Simulation summary

BaCu (space group P6$_{3}$/mmc, #194), crystal structure from r2SCAN; r2SCAN + Boltzmann transport with a constant mean free path (remark: this method missed its lab check; without dispersion, so weakly bound layers or chains may lie too far apart; a component's sign depends on the scattering that is assumed; the bands' parts of the mean Hall coefficient nearly cancel, so unequal scattering could change even its sign); normal Hall coefficient at 295 K (low field along a, negative for n-type conduction): -4.53 ×10⁻¹⁰ m³/C; weak-field ordinary Hall constant at 295 K for a c-axis field (positive if hole-like): -2.80 ×10⁻¹⁰ m³/C; direction-averaged initial slope dρ_H/dB of the ordinary Hall resistivity at 295 K (negative if electron-like): -3.95 ×10⁻¹⁰ m³/C
first intermediate in the aqueous cleavage of the Si-O bond of Si(OH)2(O⁻)-OSiH3 (a cluster model of SiO2 in an alkali) by water (helped by H3PO4), 3 further explicit waters, etchant at 1 mol/L, associative path; at this point: adduct; ωB97M-V/SMD//B3LYP-D4; Si(central)–O(leaving) Wiberg index: 0.60; intrinsic atomic orbital (IAO) charge on the Si center: 1.88 e; q$_{IAO}$(leaving O): -1.04 e
a-In$_{2}$O$_{3}$, O atom (bonded to 3 In; 2.56 Å from the defect) at interstitial H (charge +1; as a hydroxyl; nearest metals In at 2.6 Å, In at 2.6 Å, In at 2.8 Å, In at 2.8 Å and In at 3.5 Å); HSE06 on r2SCAN geometries (remark: such values missed their lab check; a learned potential made the glass); nuclear quadrupole coupling constant C_Q of ¹⁷O: 4.81 MHz
m-HfO$_{2}$, Si dopant on a Hf site, total magnetization (μB): 1 for q = -1, 0 for q = -2; DD-r2SCAN (remark: the host also self-traps holes; such values missed their lab check); emission FWHM at 0 K for hole capture in charge state -2: 0.63 eV
adsorbate-free Ru (0001) facet, C atom (bonded to O and 2 C, and to Ru of the surface; C-O 1.39 Å, C-C 1.47 to 1.52 Å, C-surface Ru 2.19 Å) of intact adsorbed hexafluoroacetylacetone (enol), coverage = 0.99/nm2; PBEsol ΔSCF on r2SCAN+rVV10 geometries (remark: its lab check passed, but had no case like this); C 1s core-level binding energy relative to E$_{F}$ (calibrated against one experimental peak): 285.38 eV
the reaction Ir(MeCp)(chd)* → Ir(cyclo[C(CH2)CHCHCHCH])(chd)* + H* on Ir(111) precovered with 7.4 O per nm², 1.61 nm² cell, chd: 1,3-cyclohexadiene; rev-vdW-DF2 (remark: this method missed its lab check on clean surfaces' barriers; an adsorbed state may be short-lived; the barrier may be too high, as the path starts above the reactants' lowest state); activation energy from the adsorbed reactant: 1.14 eV
near-interface oxygen vacancy in a-Al$_{2}$O$_{3}$/a-In$_{3}$GaZn$_{2}$O$_{8}$, 0.4 Å from interface 2 in a-Al$_{2}$O$_{3}$, coordinated by 2 Al and 2 Zn; HSE06 (remark: one site in one model; one charge is only metastable; a lower structure may be missing; this method missed its lab check; includes rebonding); energy of the vertical +1 → +2 charge transition level measured from the valence band edge of amorphous In$_{3}$GaZn$_{2}$O$_{8}$: 1.26 eV; structural relaxation energy after vertical charging, q = +1 to q = +2: 3.19 eV; configuration coordinate displacement ΔQ for the +2/+1 transition: 10.4 amu^½ Å
Si dangling bond (two Si and one O back bonds) near the interface of HfO$_{2}$ on Si(001) with a SiO$_{2}$ interlayer, 0.5 Å into the Si from interface 4, the lower (001) face of Si against SiO2, total charge 0, reaction: Si-H + NH3 → Si-NH2 + H2; RPBE + transition-state theory with a kT/h prefactor (remark: one path at one site in one model; the products have a lower arrangement; not checked against measurements); log10(k$_{rev}$/s⁻¹) with zero-point energy correction at 125 °C: 1.6; log10(k$_{rev}$/s⁻¹) with zero-point energy correction at 400 °C: 6.4
AlCl3 on Si(111) terminated by one H atom per surface Si atom, not dissociated, surface concentration 0.87E14 cm-2; rev-vdW-DF2//r2SCAN+rVV10 (remark: not checked against measurements; counts from the monomer, though the vapour can be largely dimers); adsorption energy, defined as E(adsorbate/surface) − E(surface) − E(free adsorbate): -0.62 eV
Cu(111) with one top-layer Cu atom replaced by Br, Br moves off-site on relaxation; rev-vdW-DF2 (remark: this method missed its lab check on pure metals); substitution energy of Br for Cu (Br referenced to gas-phase HBr minus ½ H$_{2}$, Cu to solid Cu): -0.84 eV; energy change on moving the impurity to this site from an equivalent site 4.1 Å below the surface: -3.04 eV
Hf$_{2}$Si (space group I4/mcm, #140), V_Hf-V_Si divacancy; RPBE (remark: the same calculation in r2SCAN missed its lab check on diffusion in compounds); migration barrier along c: 0.87 eV; defect formation energy plus migration barrier along the c axis, stoichiometric crystal at 300 °C: 6.44 eV
hydroxylated alpha-phase Al$_{2}$O$_{3}$ (0001) with 15.3 × 10¹⁴ bridging OH groups per cm², Si atom (bonded to 4 F, and to O of the surface) of intact adsorbed SiF4, coverage = 0.73/nm2; r2SCAN+rVV10 (remark: a bond of the surface opens); minimum bond distance r$_{min}$(Si–F): 1.62 Å; longest Si-F bond distance: 1.68 Å; adsorbate–surface Si–O bond length: 1.72 Å; vertical distance above the highest heavy atom of the adsorbate-free surface: 2.0 Å
H–O bond scission of OH* to H* + O* over Rh(111); rev-vdW-DF2 (remark: this method missed its lab check); activation energy from the adsorbed reactant: 1.00 eV
Ga vacancy with added 2 H near the interface of amorphous Al$_{2}$O$_{3}$ on amorphous InGa$_{3}$Zn$_{2}$O$_{8}$, a-InGa$_{3}$Zn$_{2}$O$_{8}$ side of interface 1, d = 2.2 Å; r2SCAN (remark: one site in one model; this method missed its lab check); d(O-H), q = -1: 0.973 Å; harmonic wavenumber of the O-H stretching vibration for charge state -1: 3587 1/cm; anharmonic O–H stretch-mode frequency at charge state -1: 3364 1/cm; harmonic O–²H stretching frequency, charge state -1: 2611 1/cm; anharmonic O-deuterium stretching vibrational frequency in the -1 charge state: 2493 1/cm
gas-phase silylation MoCp(CO)2(NO) + SiH4 → Mo(SiH3)(CO)2(NO) + CpH; ωB97X-D3(BJ); entropy of activation at 298 K and 1 bar (singlet pathway, from separated reactants): -157.7 J/(mol K); ZPE contribution to ΔH‡ relative to the separated reactants on the singlet surface: 4.0 kJ mol⁻¹
otherwise clean Ge(001)-2×1 having one C atom as dimer partner of the first atom, reaction H* + H* → H2(g) (recombinative desorption) at neighbouring atoms of two dimers in one row (Ge-H and Ge-H), A = 2.56 nm² per surface cell; r2SCAN+rVV10; zero-point energy correction to the activation energy: -0.12 eV; change in the reaction energy on including ZPE, with the products fully separated: -0.12 eV